Computed values

RPBE on r²SCAN+rVV10 geometries gives an orthorhombic (Pca2_1) ZrO2(001) ferroelectric capacitor with W(110) electrodes at zero bias (8 cation planes thick, bcc W strained to fit the film, abrupt single-domain model, polarization counted from cubic fluorite, polarized from bottom to top, with one O moved from the film's outermost layer into the electrode at the top interface, one per 80 Å², neutral cell) (remark: the same calculation in r2SCAN+rVV10 missed its lab check) a film-to-electrode O transfer energy ΔE of 3.28 eV. RPBE on r²SCAN+rVV10 geometries predicts that an orthorhombic (Pca2_1) ZrO2(001) ferroelectric capacitor with Pt(110) electrodes at zero bias (8 cation planes thick, fcc Pt strained to fit the film, abrupt single-domain model, polarization counted from cubic fluorite, polarized from bottom to top, with one O moved from the film's outermost layer into the electrode at the bottom interface, one per 80 Å², neutral cell) (remark: the same calculation in r2SCAN+rVV10 missed its lab check; the electrode is strained by up to 5.3%; an electrode reconstructed; the defect may be spread over several sites) has a film-to-electrode O transfer energy ΔE of 2.81 eV. LDA on r²SCAN+rVV10 geometries gives a short-circuited RuAl(110)/HfO2(001)/RuAl(110) capacitor with a ferroelectric Pca2_1 film (8 cation planes thick, CsCl-type RuAl strained to fit the film, abrupt single-domain model, polarization counted from cubic fluorite, polarized from bottom to top, with one O moved from the film's outermost layer into the electrode at the bottom interface, one per 79 Å², neutral cell) (remark: the same calculation in r2SCAN+rVV10 missed its lab check) a film-to-electrode O transfer energy ΔE of 2.12 eV. LDA on r²SCAN+rVV10 geometries gives a short-circuited RuAl(110)/ZrO2(001)/RuAl(110) capacitor with a ferroelectric Pca2_1 film (8 cation planes thick, CsCl-type RuAl strained to fit the film, abrupt single-domain model, polarization counted from cubic fluorite, polarized from bottom to top, with one O moved from the film's outermost layer into the electrode at the top interface, one per 80 Å², neutral cell) (remark: the same calculation in r2SCAN+rVV10 missed its lab check; includes a change in the film far from the defect; includes a slide or shear of the stack) a film-to-electrode O transfer energy ΔE of 1.69 eV. PBEsol on r²SCAN+rVV10 geometries predicts that a shorted capacitor of polar (Pca21) Hf0.5Zr0.5O2 (001) between V-ended VN(111) electrodes (8 cation planes thick, ordered alloy, rock-salt VN strained to fit the film, abrupt single-domain model, polarization counted from cubic fluorite, polarized from bottom to top, with one O moved from the film's outermost layer into the electrode at the bottom interface, one per 79 Å², neutral cell) (remark: the same calculation in r2SCAN+rVV10 missed its lab check; an electrode reconstructed; the defect may be spread over several sites) has a film-to-electrode O transfer energy ΔE of 0.98 eV. RPBE on r²SCAN+rVV10 geometries predicts that an orthorhombic (Pca2_1) HfO2(001) ferroelectric capacitor with Rh(110) electrodes at zero bias (8 cation planes thick, fcc Rh strained to fit the film, abrupt single-domain model, polarization counted from cubic fluorite, polarized from bottom to top, with one O moved from the film's outermost layer into the electrode at the bottom interface, one per 79 Å², neutral cell) (remark: the same calculation in r2SCAN+rVV10 missed its lab check) has a film-to-electrode O transfer energy ΔE of 3.07 eV. LDA on r²SCAN+rVV10 geometries gives an orthorhombic (Pca2_1) Hf0.5Zr0.5O2(001) ferroelectric capacitor with V(110) electrodes at zero bias (8 cation planes thick, ordered alloy, bcc V strained to fit the film, abrupt single-domain model, polarization counted from cubic fluorite, polarized from bottom to top, with one O moved from the film's outermost layer into the electrode at the bottom interface, one per 79 Å², neutral cell) (remark: the same calculation in r2SCAN+rVV10 missed its lab check) a film-to-electrode O transfer energy ΔE of 0.82 eV. r²SCAN+rVV10 predicts that an orthorhombic (Pca2_1) HfO2(001) ferroelectric capacitor with Ir(110) electrodes at zero bias (8 cation planes thick, fcc Ir strained to fit the film, abrupt single-domain model, polarization counted from cubic fluorite, polarized from bottom to top, with one O moved from the film's outermost layer into the electrode at the top interface, one per 79 Å², neutral cell) (remark: this method missed its lab check; an electrode reconstructed; the defect may be spread over several sites) has a film-to-electrode O transfer energy ΔE of 4.57 eV.